Computed values

Compound  Symmetry  Functional  Result
CrGeSe3  #11  r2SCAN+rVV10  Cr-site V_zz 1.46 ×10²¹ V/m²; EFG asymmetry parameter η at the Cr site 0.16; magnitude of e²qQ/h at the Cr site 5.31 MHz; highest ν_NQR(Cr) 2.66 MHz; Ge-site V_zz -2.29 ×10²¹ V/m²; EFG asymmetry parameter η at the Ge site 0.58
Cu2MgSiTe4  #121  r2SCAN+rVV10  Cu-site V_zz -0.41 ×10²¹ V/m²; EFG asymmetry parameter η at the Cu site 0.00; magnitude of e²qQ/h at the Cu site 2.17 MHz; highest ν_NQR(Cu) 1.08 MHz; Mg-site V_zz 0.65 ×10²¹ V/m²; EFG asymmetry parameter η at the Mg site 0.00
C13H15BrF4N2  Cc  r2SCAN+rVV10  Br-site V_zz 1.76 ×10²¹ V/m²; EFG asymmetry parameter η at the Br site 0.32; magnitude of e²qQ/h at the Br site 13.2 MHz; highest ν_NQR(Br) 6.69 MHz
CaMg9Rh2  #141  r²SCAN  Ca-site V_zz -0.41 ×10²¹ V/m²; EFG asymmetry parameter η at the Ca site 0.00; magnitude of e²qQ/h at the Ca site 0.403 MHz; highest ν_NQR(Ca) 0.086 MHz; Rh-site V_zz -2.58 ×10²¹ V/m²; EFG asymmetry parameter η at the Rh site 0.11
Mn2CuAl3  Cmmm  r²SCAN  Mn-site V_zz 2.73 ×10²¹ V/m²; EFG asymmetry parameter η at the Mn site 0.42; magnitude of e²qQ/h at the Mn site 21.8 MHz; highest ν_NQR(Mn) 6.33 MHz; Cu-site V_zz 3.09 ×10²¹ V/m²; EFG asymmetry parameter η at the Cu site 0.51
ScMnGa  #74  r²SCAN  Sc-site V_zz -1.20 ×10²¹ V/m²; EFG asymmetry parameter η at the Sc site 0.94; magnitude of e²qQ/h at the Sc site 6.36 MHz; highest ν_NQR(Sc) 1.23 MHz; Mn-site V_zz -1.59 ×10²¹ V/m²; EFG asymmetry parameter η at the Mn site 0.88
Ti5Fe4Cu  #123  r²SCAN  Cu-site V_zz -1.57 ×10²¹ V/m²; EFG asymmetry parameter η at the Cu site 0.00; magnitude of e²qQ/h at the Cu site 8.37 MHz; highest ν_NQR(Cu) 4.18 MHz
C13H18BrNO2  #2  r2SCAN+rVV10  N-site V_zz 2.90 ×10²¹ V/m²; EFG asymmetry parameter η at the N site 0.55; magnitude of e²qQ/h at the N site 1.43 MHz; highest ν_NQR(N) 1.27 MHz; Br-site V_zz 74.4 ×10²¹ V/m²; EFG asymmetry parameter η at the Br site 0.09
C11H20AuClN2  #15  r2SCAN+rVV10  N-site V_zz -4.39 ×10²¹ V/m²; EFG asymmetry parameter η at the N site 0.18; magnitude of e²qQ/h at the N site 2.17 MHz; highest ν_NQR(N) 1.72 MHz; Cl-site V_zz 15.1 ×10²¹ V/m²; EFG asymmetry parameter η at the Cl site 0.03
L12 ScRh3  -  r²SCAN  Sc-site V_zz 0.00 ×10²¹ V/m²; Rh-site V_zz -6.00 ×10²¹ V/m²; EFG asymmetry parameter η at the Rh site 0.00
BaAuBi  I41md  r2SCAN+rVV10  Ba-site V_zz 3.36 ×10²¹ V/m²; EFG asymmetry parameter η at the Ba site 0.95; magnitude of e²qQ/h at the Ba site 19.2 MHz; highest ν_NQR(Ba) 10.9 MHz; Bi-site V_zz -57.7 ×10²¹ V/m²; EFG asymmetry parameter η at the Bi site 0.20
Sr2Sn(OH)8  P21/c  r2SCAN+rVV10  Sr-site V_zz 6.17 ×10²¹ V/m²; EFG asymmetry parameter η at the Sr site 0.19; magnitude of e²qQ/h at the Sr site 45.5 MHz; highest ν_NQR(Sr) 7.56 MHz; Sn-site V_zz 6.22 ×10²¹ V/m²; EFG asymmetry parameter η at the Sn site 0.42
chalcopyrite zinc tin nitride  -  r²SCAN  Zn-site V_zz 0.163 ×10²¹ V/m²; EFG asymmetry parameter η at the Zn site 0.00; magnitude of e²qQ/h at the Zn site 0.480 MHz; highest ν_NQR(Zn) 0.144 MHz; Sn-site V_zz -1.87 ×10²¹ V/m²; EFG asymmetry parameter η at the Sn site 0.00
C13H22N2O  P-1  r2SCAN+rVV10  O-site V_zz -12.8 ×10²¹ V/m²; EFG asymmetry parameter η at the O site 0.55; magnitude of e²qQ/h at the O site 7.91 MHz; highest ν_NQR(O) 2.25 MHz
AlPoCl  Pnnm  r2SCAN+rVV10  Cl-site V_zz 11.9 ×10²¹ V/m²; EFG asymmetry parameter η at the Cl site 0.04; magnitude of e²qQ/h at the Cl site 23.5 MHz; highest ν_NQR(Cl) 11.8 MHz
C16H19OP  #7  r2SCAN+rVV10  P-site V_zz -1.64 ×10²¹ V/m²; EFG asymmetry parameter η at the P site 0.30; O-site V_zz 8.53 ×10²¹ V/m²; EFG asymmetry parameter η at the O site 0.04; magnitude of e²qQ/h at the O site 5.28 MHz; highest ν_NQR(O) 1.58 MHz
Y2ZrGaN  #123  r²SCAN  Y-site V_zz -13.7 ×10²¹ V/m²; EFG asymmetry parameter η at the Y site 0.30; Zr-site V_zz -24.5 ×10²¹ V/m²; EFG asymmetry parameter η at the Zr site 0.00; magnitude of e²qQ/h at the Zr site 104 MHz; highest ν_NQR(Zr) 31.3 MHz
CsRb2TlCl6  #148  r2SCAN+rVV10  Cs-site V_zz 6.23 ×10²¹ V/m²; EFG asymmetry parameter η at the Cs site 0.00; magnitude of e²qQ/h at the Cs site 0.517 MHz; highest ν_NQR(Cs) 0.111 MHz; Rb-site V_zz 2.39 ×10²¹ V/m²; EFG asymmetry parameter η at the Rb site 0.00
Ag2AlGeSe4  I-4  r2SCAN+rVV10  Al-site V_zz 0.23 ×10²¹ V/m²; EFG asymmetry parameter η at the Al site 0.00; magnitude of e²qQ/h at the Al site 0.802 MHz; highest ν_NQR(Al) 0.241 MHz; Ge-site V_zz -0.53 ×10²¹ V/m²; EFG asymmetry parameter η at the Ge site 0.00
BaSnTeO6  P-31c  r²SCAN  Te-site V_zz 2.09 ×10²¹ V/m²; EFG asymmetry parameter η at the Te site 0.00; O-site V_zz 10.3 ×10²¹ V/m²; EFG asymmetry parameter η at the O site 0.67; magnitude of e²qQ/h at the O site 6.36 MHz; highest ν_NQR(O) 1.78 MHz
K2NaIrF6  #87  r²SCAN  K-site V_zz -0.93 ×10²¹ V/m²; EFG asymmetry parameter η at the K site 0.00; magnitude of e²qQ/h at the K site 1.35 MHz; highest ν_NQR(K) 0.676 MHz; Na-site V_zz 0.153 ×10²¹ V/m²; EFG asymmetry parameter η at the Na site 0.00
SrYAuS3  #11  r²SCAN  Sr-site V_zz 2.82 ×10²¹ V/m²; EFG asymmetry parameter η at the Sr site 0.17; magnitude of e²qQ/h at the Sr site 20.8 MHz; highest ν_NQR(Sr) 3.46 MHz; Y-site V_zz 1.16 ×10²¹ V/m²; EFG asymmetry parameter η at the Y site 0.43
CaRh2Al3  #63  r²SCAN  Ca-site V_zz -2.43 ×10²¹ V/m²; EFG asymmetry parameter η at the Ca site 0.46; magnitude of e²qQ/h at the Ca site 2.40 MHz; highest ν_NQR(Ca) 0.502 MHz; Rh-site V_zz -11.4 ×10²¹ V/m²; EFG asymmetry parameter η at the Rh site 0.11
Na2ZnS2  #14  r²SCAN  Zn-site V_zz -4.13 ×10²¹ V/m²; EFG asymmetry parameter η at the Zn site 0.76; magnitude of e²qQ/h at the Zn site 12.2 MHz; highest ν_NQR(Zn) 3.35 MHz
ScHf3Zr3N8  #166  r²SCAN  Sc-site V_zz 0.32 ×10²¹ V/m²; EFG asymmetry parameter η at the Sc site 0.00; magnitude of e²qQ/h at the Sc site 1.68 MHz; highest ν_NQR(Sc) 0.359 MHz; Hf-site V_zz -6.05 ×10²¹ V/m²; EFG asymmetry parameter η at the Hf site 0.90
C13H9NO4  #2  r2SCAN+rVV10  N-site V_zz 1.92 ×10²¹ V/m²; EFG asymmetry parameter η at the N site 0.26; magnitude of e²qQ/h at the N site 0.947 MHz; highest ν_NQR(N) 0.771 MHz
Ba5Gd8Co4O21  I4/m  r2SCAN+U  Co-site V_zz 8.57 ×10²¹ V/m²; EFG asymmetry parameter η at the Co site 0.70; magnitude of e²qQ/h at the Co site 87.1 MHz; highest ν_NQR(Co) 17.7 MHz
YNi3Al9  R32  r²SCAN  Y-site V_zz -0.03 ×10²¹ V/m²; Ni-site V_zz 0.76 ×10²¹ V/m²; EFG asymmetry parameter η at the Ni site 0.32; magnitude of e²qQ/h at the Ni site 2.97 MHz; highest ν_NQR(Ni) 1.51 MHz
FeNi2Al4  #166  r²SCAN  Fe-site V_zz -4.05 ×10²¹ V/m²; EFG asymmetry parameter η at the Fe site 0.34; Ni-site V_zz 1.10 ×10²¹ V/m²; EFG asymmetry parameter η at the Ni site 0.52; magnitude of e²qQ/h at the Ni site 4.32 MHz; highest ν_NQR(Ni) 2.26 MHz
ZrCo2SiB  #107  r²SCAN  Zr-site V_zz -3.62 ×10²¹ V/m²; EFG asymmetry parameter η at the Zr site 0.00; magnitude of e²qQ/h at the Zr site 15.4 MHz; highest ν_NQR(Zr) 4.63 MHz; Co-site V_zz -0.84 ×10²¹ V/m²; EFG asymmetry parameter η at the Co site 0.92
LaGaSn  Cc  r²SCAN  La-site V_zz -1.88 ×10²¹ V/m²; EFG asymmetry parameter η at the La site 0.64; magnitude of e²qQ/h at the La site 9.38 MHz; highest ν_NQR(La) 1.92 MHz; Ga-site V_zz -1.30 ×10²¹ V/m²; EFG asymmetry parameter η at the Ga site 0.74
YMg2Cu3  #194  r²SCAN  Y-site V_zz -0.75 ×10²¹ V/m²; EFG asymmetry parameter η at the Y site 0.00; Mg-site V_zz 0.91 ×10²¹ V/m²; EFG asymmetry parameter η at the Mg site 0.00; magnitude of e²qQ/h at the Mg site 4.38 MHz; highest ν_NQR(Mg) 1.31 MHz